Calculated properties

CGe₂Si₅ (I4̄2m), shear strain of +2.25% between the [110] and [001] directions by r2SCAN -> lowest ω_opt(Γ) (< 0 if imaginary) 157.8 cm^-1
CuGa₃P₂Te₂ (P4̄m2), at the lattice parameters of CuGa₃P₂Se₂ by r2SCAN -> lowest ω_opt(Γ) (< 0 if imaginary) 37.53 cm^-1
Fr₂CuAgTiSe₄ (C222) by HSE06 -> lowest ω_opt(Γ) (< 0 if imaginary) 17.75 cm^-1
In₂Se (Cmcm) by PBEsol -> lowest ω_opt(Γ) (< 0 if imaginary) 25.73 cm^-1
W (Pm3̄n), biaxially strained by +2.4% in the (110) plane, cell otherwise fixed by GFN1-xTB (tight binding) -> lowest ω_opt(Γ) (< 0 if imaginary) 17.56 cm^-1
LiRhS₂ (P3̄m1), shear strain of +1.5% between the [0001] and [11̄00] directions by r²SCAN+D3(BJ) -> lowest ω_opt(Γ) (< 0 if imaginary) 185.1 cm^-1, direction-averaged optical dielectric constant 12.02, direction-averaged n(0) 3.467
ordered Mg₀.₂₅Zn₀.₇₅O (Pm) by PBEsol -> lowest ω_opt(Γ) (< 0 if imaginary) 89.90 cm^-1
GaVO4 (I41/a) by r2SCAN -> lowest ω_opt(Γ) (< 0 if imaginary) 67.33 cm^-1, direction-averaged optical dielectric constant 4.031, direction-averaged n(0) 2.008, Δn (n_e − n_o) -0.345
YCo₄Ga (F4̄3m) by r2SCAN -> lowest ω_opt(Γ) (< 0 if imaginary) 104.9 cm^-1
Sr₂Ag₂PAs (P6̄m2), at a pressure of 1 GPa by r2SCAN -> lowest ω_opt(Γ) (< 0 if imaginary) 67.00 cm^-1
Hf₂InN (R3̄m) by MACE-MPA-0 (machine-learned potential) -> lowest ω_opt(Γ) (< 0 if imaginary) 78.31 cm^-1
Nb4WCr (P4/mmm) by SevenNet-l3i5 (machine-learned potential) -> lowest ω_opt(Γ) (< 0 if imaginary) 63.07 cm^-1
NiAl₄ (R3̄m) by HSE06 -> lowest ω_opt(Γ) (< 0 if imaginary) 99.39 cm^-1
Ga₄AsBi₃ (I4̄2m), at the lattice parameters of Ga₄AsSb₃ by r2SCAN -> lowest ω_opt(Γ) (< 0 if imaginary) 33.08 cm^-1
Hf₅Pt₃ (P4̄m2) by PBEsol -> lowest ω_opt(Γ) (< 0 if imaginary) 66.55 cm^-1
Nb2Pd3 (Immm), -1.5% uniaxial strain along [010] by MACE-MPA-0 (machine-learned potential) -> lowest ω_opt(Γ) (< 0 if imaginary) 74.80 cm^-1
theta-Al2O3 (C2/m), -1% biaxial strain in the (001) plane by PBEsol -> lowest ω_opt(Γ) (< 0 if imaginary) 184.8 cm^-1, direction-averaged optical dielectric constant 3.202, direction-averaged n(0) 1.790; vs measured: unstrained Al2O3 (phase not stated): electronic permittivity 3.1; unstrained Al2O3 (sapphire, R-3c): refractive index 1.755 (single crystal, at 1010 nm, slightly birefringent)
InGaS2Se (Cm), +2.25% biaxial strain in the (001) plane by r2SCAN -> lowest ω_opt(Γ) (< 0 if imaginary) 37.39 cm^-1
RbLiZnF₆ (P312), +1.5% [0001] uniaxial strain by PET-OMAD-S (machine-learned potential) -> lowest ω_opt(Γ) (< 0 if imaginary) 63.87 cm^-1
RhAsSe (P2₁3), at a pressure of 20 GPa by r2SCAN -> lowest ω_opt(Γ) (< 0 if imaginary) 138.1 cm^-1, direction-averaged optical dielectric constant 16.91, direction-averaged n(0) 4.112, Δn (n_e − n_o) 0.000
CuInSTe (I2₁2₁2₁) by PET-MAD-S 1.6 (machine-learned potential) -> lowest ω_opt(Γ) (< 0 if imaginary) 53.89 cm^-1, average κ_L at 300 K 4.876 W m-1 K-1, average κ_L at 300 K (isotopically pure) 4.928 W m-1 K-1
YAlN₂ (P3m1) by PBEsol -> lowest ω_opt(Γ) (< 0 if imaginary) 169.9 cm^-1, direction-averaged optical dielectric constant 6.256, average κ_L at 300 K 22.63 W m-1 K-1, κ_L perpendicular to c at 300 K 24.19 W m-1 K-1, lattice thermal conductivity κ_L along c at 300 K 19.52 W m-1 K-1, average κ_L at 300 K (isotopically pure) 22.64 W m-1 K-1
MgCd₂As₂ (P3̄m1) by PBEsol -> lowest ω_opt(Γ) (< 0 if imaginary) 65.56 cm^-1
LiBa4CuC2O10 (I-42m), +0.75% uniaxial strain along [100] by PET-OMAD-S+D3(BJ) (machine-learned potential) -> lowest ω_opt(Γ) (< 0 if imaginary) 69.24 cm^-1